DFT results

Rh2(SO4)3 in R-3 by r2SCAN → static εr 7.0
GdScO3 in Pnma by PBEsol → static εr 28.1; vs measured: static permittivity = 21 (orthorhombic perovskite, single crystal, 298 K)
Sn2B2O5 in P1 by r2SCAN → static εr 13.3
MoSeS in P-3m1 by r2SCAN and r2SCAN+rVV10 → static εr 12.6